Simulation summary

orthorhombic Ni$_{18}$Sc$_6$Ge$_{11}$ (Immm, no. 71) by r²SCAN, Reuss's bound at 300 K => B$_R$ (300 K, r2SCAN) 153.2 GPa
Hf5Ge3C (P63/mcm), (11-20) surface by r2SCAN meta-GGA => electron work function 4.49 eV
rhombohedral VHfO$_3$ (R$\bar{3}$, no. 148), temperature: 300 by Boltzmann equation in PET-OMat, on a structure that the potential relaxed and DFT didn't => average κ$_L$ at 300 K (MLIP, BTE) 10.71 W/m·K, MLIP-BTE lattice thermal conductivity κ$_L$ in the best-conducting direction at 300 K 10.78 W/m·K, smallest principal value of the MLIP-based BTE lattice thermal conductivity tensor at 300 K 10.68 W/m·K, ratio of maximum to minimum directional lattice thermal conductivity at 300 K from the Boltzmann transport equation with a machine learning interatomic potential 1.01, mean phonon thermal conductivity κ$_{ph}$ at 300 K for isotopically pure material (Boltzmann transport, machine-learned force field) 10.75 W/m·K, phonon ⟨Γ/ω⟩ at 300 K (MLIP, BTE) 1.60 %
orthorhombic SnCu$_2$BaSe$_4$ (Ama2, no. 40) by Boltzmann equation in r²SCAN+rVV10 => fractional contribution of intermode tunnelling to κ$_{ph}$ at T = 300 K from the phonon Boltzmann equation in r2SCAN 11.71 %, lattice thermal conductivity anisotropy ratio κ$_{max}$/κ$_{min}$ at 300 K (BTE, r2SCAN) 1.44, minimum over directions of the lattice thermal conductivity κ$_l$ at 300 K from r2SCAN Boltzmann transport 1.08 W/m·K, mean ratio of phonon line width to phonon frequency at 300 K (DFT-BTE, r2SCAN) 4.62 %, mean κ$_{lat}$ at T = 300 K obtained by solving the phonon Boltzmann equation with r2SCAN force constants 1.33 W/m·K
cubic Al$_4$Ga$_4$Cu$_3$Ni (P$\bar{4}$3m, no. 215) by DFT (PBEsol) => enthalpy of formation -0.23 eV per atom
rhombohedral Ga$_2$CoFe$_4$ (R$\bar{3}$m, no. 166) by r2SCAN meta-GGA => mean atomic volume 12.1 Å³ per atom
(110) tetragonal Sc$_2$BC$_2$ surface (I4/mmm, no. 139) by r2SCAN meta-GGA => surface energy γ 1.30 J/m²
hexagonal GaYbC$_3$ (P6/mmm, no. 191) by r2SCAN meta-GGA => mean atomic volume 13.4 Å³ per atom